Simulation summary

r²SCAN+rVV10 shifted to the HSE06 gap run on tetragonal Cs₃Re₂NCl₁₀ [I4/mmm, tetragonal] finished: refractive index at long wavelengths = 1.95, electronic permittivity = 3.79, refractive index at 589 nm = 2.07, birefringence at long wavelengths = 0.189, birefringence at 589 nm = 0.282, onset of direct absorption at 1 per μm = 2.32 eV
r²SCAN shifted to the HSE06 gap run on monoclinic K₃Sr₂PuO₆ [C2/m, monoclinic] finished: refractive index at long wavelengths = 1.79, electronic permittivity = 3.22, refractive index at 589 nm = 1.83, birefringence at long wavelengths = 0.050, birefringence at 589 nm = 0.054, Abbe number = 35
r²SCAN+U shifted to the HSE06 gap run on tetragonal Tl₂MnCrF₆ [I4/mmm, tetragonal] finished: refractive index at long wavelengths = 1.79, electronic permittivity = 3.20, refractive index at 589 nm = 1.83, birefringence at long wavelengths = 0.013, birefringence at 589 nm = 0.010, onset of direct absorption at 1 per μm = 3.29 eV
r²SCAN shifted to the HSE06 gap run on Ra2CaC6O6N6 [R-3] finished: refractive index at long wavelengths = 1.82, electronic permittivity = 3.32, refractive index at 589 nm = 1.85, birefringence at long wavelengths = 0.303, birefringence at 589 nm = 0.328, Abbe number = 38